DFT results

At the r2SCAN meta-GGA level, the monoclinic Ge2NiO6Zn(010) surface in C2/c, #15 shows a valence band maximum below the vacuum level of 6.57 eV.
According to r2SCAN meta-GGA, AlN2Ti3 MAX phase (without spin polarization) has a crystal density of 4.64 g/cm^3, an atomisation energy per atom of 6.04 eV atom⁻¹ and a DOS at EF of 0.50 per eV per atom.
At the r2SCAN meta-GGA level, the tetragonal AgAl4Cu15(001) surface in P4/mmm, #123 shows a surface energy γ of 1.37 J m-2.
At the r2SCAN+U, scaled to measurement level, CaWO4 in I41/a shows a photoluminescence (PL) emission energy of divalent manganese from r2SCAN with a Hubbard U correction of 2.27 eV.
According to r2SCAN+rVV10, orthorhombic O3PbZr in Amm2, #38 has a crystal density of 7.92 g/cm^3, a formation energy ΔEcp relative to the most competing phases of 37 meV atom⁻¹ and an atomisation energy per atom of 6.28 eV atom⁻¹. As measured, O3PbZr (Pbam) has a density of 8.3 g/cm³.
According to r2SCAN, without spin-orbit coupling, at 300 K, rhombohedral Ge16O48PbZn15 in R3, #146 has a conduction-band density of states effective mass of 0.35 m₀ and a valence-band DOS effective mass of 10.17 m₀.
According to r2SCAN+U, Sr3HgV12O32 in C2/m (remark: the magnetic order is undecided) has a net magnetization of 0.04 μB per atom.
According to r2SCAN meta-GGA, tetragonal ordered CuGa0.5Al0.5S2 in I-4, #82 has a G of 39 GPa and a Young's modulus E of 101 GPa.